scalar-relativistic r2SCAN gives an isolated neutral K–Pb atom pair (state: lowest found, ratio: interaction energy / unscreened nuclear repulsion energy) (remark: not checked against measurements) a screening function at r = 0.7 Å of 0.0230, a screening function at r = 0.8 Å of 0.0161 and a screening function at r = 0.9 Å of 0.0115. rev-vdW-DF2 predicts that the step MoO2Cl2* + Si* → MoO2Cl* + SiCl* on Mo(110) with a preadsorbed Si coverage of 10.7 nm⁻² (lateral cell area: 1.12 nm²) (remark: this method missed its lab check on clean surfaces' barriers; an adsorbed state may be short-lived; the surface itself rearranges) has a barrier height from the separately adsorbed reactants of 0.86 eV. one-shot HSE06 on r2SCAN+rVV10 orbitals and geometries predicts that an isolated slab with 8 metal-atom layers built from bulk P42/nmc ZrO2 in the (100) orientation (indexed with a = 3.6 Å, b = 3.6 Å, c = 5.2 Å, 3 × (O → NH) per 37 Å² on each surface) (remark: not checked against measurements; it may have no barrier to the lower form; sensitive to the arrangement of H; only metastable; the k-mesh can miss a band edge) has an ionisation potential referenced to the higher of the two faces' vacuum levels of 5.45 eV, an ionisation potential referenced to the lower of the two faces' vacuum levels of 5.36 eV, a χ (face with higher E_vac) of 0.80 eV, an electron affinity χ at the face with the lower vacuum level of 0.72 eV and a calculated band gap Eg (counting any surface states) of 4.65 eV. r2SCAN gives the point defect P_Hf in m-hafnium dioxide (total magnetization (μB): 0 for q = +1, 1 for q = 0, metastable minimum for q = 0) (remark: one charge is never the lowest (negative U); from an extrapolated curve; such barriers missed their lab check, and real ones can be far lower) a classical barrier for electron capture at charge state +1 (configuration-coordinate diagram) of 0.15 eV and an Eb (Marcus), electron capture, q = +1 of 0.16 eV. ωB97X-D3(BJ) gives the gas-phase ligand exchange Cu(iPr-amd) + AlCl3 → CuCl + Al(iPr-amd)Cl2 (iPr-amd: N,N'-diisopropylacetamidinate) an internuclear separation of the reacting Cu–N bond in the first reactant of 2.02 Å, a first-reactant Mayer bond order for the Cu–N bond that undergoes reaction of 0.97, a net charge on the Cu atom in reactant 1 by Hirshfeld partitioning of 0.36 e, a second reactant's reacting Al–Cl bond length of 2.07 Å, an Al–Cl Mayer bond order in the second reactant (reacting bond) of 1.27 and a Hirshfeld atomic charge q(Al) in the second reactant of 0.54 e. PBEsol + Boltzmann transport with a constant mean free path gives Cu2YSi2 (I4/mmm, #139) (structure optimized with r2SCAN) (remark: the same calculation in r2SCAN missed its lab check) an effective carrier density derived from the magnitude of the averaged Hall coefficient at 295 K of 2.01 ×10²² cm⁻³ and a carrier Hall mobility normalised to a mean free path of 1 nm at 295 K of 1.99 cm²/(V s). r2SCAN-D4/SMD//B3LYP-D4 gives the aqueous cleavage of the Si-H bond of Si(SiH3)3-H (a cluster model of silicon) by water (helped by ethylenediamine) (explicit solvation by 3 further H2O, 1 mol dm⁻³ etchant, by an associative mechanism) (remark: this method missed its lab check) a maximum Gibbs energy rise from the reactants or any minimum to a later transition state at 25 °C of 77.2 kJ/mol and a log10 of the per-bond transition state theory rate in s⁻¹ at 25 °C in 1 M etchant of -0.7. scalar-relativistic CCSD(T) gives an isolated pair of neutral Y and Nb atoms (lowest electronic state found, head-on collision, by centre-of-mass energy) (remark: not checked against measurements) an apsis of the collision at 30 eV of 1.411 Å, an apsis of the collision at 100 eV of 1.152 Å, an apsis of the collision at 300 eV of 0.909 Å, an apsis of the collision at 1000 eV of 0.652 Å and an apsis of the collision at 3000 eV of 0.4663 Å. rev-vdW-DF2 predicts that an adlayer of NH on Pt(111) (1.29 nm² cell) has a mean energy of formation per adsorbate from NH3(g) and H2(g) at 0.8 per nm² of 0.19 eV, a mean energy of formation per adsorbate from NH3(g) and H2(g) at 2.3 per nm² of 0.27 eV, a mean energy of formation per adsorbate from NH3(g) and H2(g) at 4.7 per nm² of 0.51 eV, a mean energy of formation per adsorbate from NH3(g) and H2(g) at 7.0 per nm² of 0.77 eV and a mean energy of formation per adsorbate from NH3(g) and H2(g) at 14.8 per nm² of 1.96 eV. r2SCAN+rVV10 predicts that a full inhibitor layer of dichlorodimethylsilane (bound by SiMe2Cl2 + H* → SiC2H6Cl* + HCl) on OH-terminated amorphous Al2O3 (7.2 OH nm⁻²) (1.11 nm² surface unit cell, packing density 3.6 molecules/nm²) (remark: one patch of a glass that a learned potential made; the slab has a lower form) has a HOMO level of the slab relative to vacuum of -6.78 eV and an energy of the slab's lowest empty electronic level with the vacuum level at zero of -2.26 eV. rev-vdW-DF2 predicts that AlCl adlayer on the Al/Ir-terminated IrAl(110) surface (lateral cell area: 1.02 nm²) (remark: the surface itself rearranges) has a work function at a coverage of 9.8 per nm² of 4.65 eV and an average Bader charge per adsorbate at a coverage of 9.8 nm⁻² of 1.00 e. PBE0-D3(BJ)//ωB97X-D3(BJ) predicts that the gas-phase oxidative addition Ru(C2H5)Cp(CO) + SiH2Cl2 → RuH(SiHCl2)(C2H5)Cp(CO) (remark: the same calculation in ωB97M-V missed its lab check on activation energies) has an activation enthalpy ΔH‡ at 298 K for the singlet pathway from isolated reactants of 38.1 kJ/mol. PBEsol gives P migration by the interstitial mechanism in β-Si3N4 (P63/m) (path: the lowest for long-range travel along one line, charge +1) (remark: not checked against measurements) a migration energy ΔEm of 0.28 eV. LAK + Landauer transport predicts that the Σ21 (541)[-111] symmetric tilt grain boundary in fcc Cu (remark: the same calculation in r2SCAN missed its lab check) has an AR of 0.118 fΩ m², a mean electron reflection probability of 12.0 % and a Landauer conductance per unit cross-sectional area of 1.021 ×10¹⁵ S/m². HSE06 + Boltzmann transport with a constant mean free path gives Sc2MgGa2 (P4/mbm) (r2SCAN structure) (remark: not checked against measurements) a Δρ⊥/ρ0 (orbital, averaged over three axes, Bλ = 100 T·nm) of 2.1 %, a Δρ⊥/ρ0 (orbital, averaged over three axes, Bλ = 1000 T·nm) of 42 %, a relative resistivity change from orbital motion in a longitudinal magnetic field, averaged over three axes at Bℓ = 100 T nm of 1.1 % and a relative resistivity change from orbital motion in a longitudinal magnetic field, averaged over three axes at Bℓ = 1000 T nm of 20 %. rev-vdW-DF2 gives *CH3C(CH)C(CH2)CH3 + *O → *CH3C(CH)C(CH)CH3 + *OH on Ru(10-11) (remark: this method missed its lab check) a barrier height from the separately adsorbed reactants of 1.29 eV.